PBE0-D3(BJ)//ωB97X-D3(BJ) run on F-loss channel forming PHF⁻ in DEA to gaseous PHF2 (remark: not checked against measurements) finished: thermochemical threshold energy at 0 K = 4.09 eV
r2SCAN run on zinc blende GeSi, tungsten substituting for silicon (W_Si) (remark: the spin is unsure) finished: unpaired electrons (charge 0) = 2, local moment on the W atom (charge 0, in its PAW sphere) = 1.66 μB
r²SCAN+rVV10//rev-vdW-DF2 run on reaction Sc(CH3CH(CH2)CH3)Cp2* → ScCp2* + CH3CH(CH2)CH3* on Al/Sc-terminated Al3Sc(111) (remark: the same calculation in rev-vdW-DF2 missed its lab check; a pose with a barely broken bond is lower) finished: activation barrier from the adsorbed reactant = 0.27 eV
harmonic transition-state theory on rev-vdW-DF2 run on the reaction Ta(NH)F2* → Ta(NH)F* + F* on N-terminated ε-TaN(10-11) (remark: this method missed its lab check on barriers; an earlier saddle may be higher) finished: log10 of the forward rate constant in s⁻¹ (200 °C) = 6.5, log10 of the forward rate constant in s⁻¹ (300 °C) = 7.7, log10 of the forward rate constant in s⁻¹ (400 °C) = 8.5, log10 of the backward rate constant in s⁻¹ (300 °C, per site at unit coverages) = 5.5
r2SCAN run on P substituting for Al at the coincidence interface of NiAl(110) with Ta-terminated WC-type TaN(0001), substituting on the most open Al site, one solute atom per 1.51 nm², matched at 13:20 surface cells, rotated by 16.1°, TaN strained by 1.5% and -0.6% (remark: not checked against measurements; an idealized interface, with no sites tried inside the TaN) finished: segregation energy from a substitutional site in bulk NiAl (negative if bound) = -0.76 eV
r²SCAN ΔSCF on r²SCAN+rVV10 geometries run on bare (0001) surface of α-Al2O3, F atom (bonded to C; F-C 1.38 Å; one of 2 alike) of intact adsorbed hexafluorobutadiene, coverage 0.73 per nm² (remark: its lab check passed, but had no case like this) finished: core-level F 1s binding energy (from the vacuum level of the adsorbate-free surface, calibrated to one measured line) = 691.08 eV
optB88-vdW//rev-vdW-DF2 run on the reaction NH3* → NH2* + H* on Ir(111) precovered with 1.9 (MeCp) per nm², 1.61 nm² cell (remark: not checked against measurements) finished: reaction energy (each species adsorbed separately) = 0.20 eV
RPBE run on ordinary Si–O bond in the vicinity of the interface of amorphous La2O3 on amorphous SiO2, 2.7 Å into the amorphous SiO2 from interface 1, total charge 0, reaction: Si-O + H2O → Si-OH + H-O (remark: one path at one site in one model; more than one step, with one saddle converged; not checked against measurements) finished: energy of the transition state relative to the neutral site alone and H2O in the gas = 1.65 eV
PBEsol (partly with r²SCAN force constants) + T-matrix and Boltzmann transport run on α-gallium mononitride, scandium substituting for gallium (Sc_Ga), neutral, averaged over directions (remark: the same calculation in r2SCAN missed its lab check; from a small supercell, whose images affect the defect strongly) finished: threshold defect concentration (lowering the lattice thermal conductivity at 300 K by 10%) = 2.7e+19 cm⁻³, threshold defect concentration (lowering the lattice thermal conductivity at 300 K by 50%) = 3.4e+20 cm⁻³
r²SCAN ΔSCF on r²SCAN+rVV10 geometries run on adsorbate-free W (110) facet, surface W atom (bonded to 10 W, and to O and N of the adsorbate; 0.1 Å above the adsorbate-free surface's top heavy atom) beside reacted N2O (split into N2 (on W) and O (on W)), coverage 0.88 per nm² (remark: its lab check passed, but had no case like this; other products may be lower) finished: core-level W 4f7/2 binding energy (from the Fermi level, calibrated to one measured line) = 31.86 eV, core-level W 4f7/2 binding-energy shift (relative to the substrate's own line) = 0.47 eV, initial-state part of the W 4f7/2 shift (relative to the substrate's own line) = 0.63 eV, final-state (screening) part of the W 4f7/2 shift (relative to the substrate's own line) = -0.16 eV
r²SCAN+rVV10 run on amorphous SiC:H with a hydrogen content of 42 at.% (simulation cell Si40C44H60), reaction Si-C + H2 → Si-H + H-C of one molecule with one Si-C bond, at one 1.88 Å bond picked as typical, with the attacked Si bonded to 4 C, and the leaving C to 2 H and 2 Si at angles of 107°, 108° and 111° to the bond (remark: this method missed its lab check on reaction energies; the glass is a bond-switching model) finished: free energy of reaction (each gas at 1 bar, 25 °C) = 1.64 eV, free energy of reaction (each gas at 1 bar, 400 °C) = 2.14 eV, free energy of reaction (each gas at 1 bar, 900 °C) = 2.82 eV
HSE06//r²SCAN+rVV10 run on HF-covered Si(100), 6.8 molecules/nm² adsorbed on the clean p(2×2) buckled-dimer reconstruction, removal of one surface atom as SiF4(g), 1.18 nm² cell (remark: not checked against measurements; a rebuilt layer, which a real surface needn't reach; an upper bound) finished: removal energy (at the easiest site found, with any ligands taken from the surface) = 2.41 eV